compound & case & functional & smallest-magnitude principal value of the ¹³C hyperfine tensor [MHz] & A(¹³C) principal value (second largest in magnitude) [MHz] & principal ¹³C hyperfine coupling constant of largest magnitude [MHz] & core polarisation term of the ¹³C isotropic HFCC [MHz] \\
\hline
4H-SiC & nearest-neighbor Ti$_\text{Si}$–V$_\text{C}$ pair, 4H polytype, charge -1, spin 1/2, on the hexagonal site of C and the quasi-cubic site of Si, about Cs symmetry, nucleus: C with 4 Si at 1.88 to 1.93 Å, 3.42 Å from the atom with the most spin, mean of 2 alike & HSE06 & 41.4 & 41.7 & 59.1 & -5.46 \\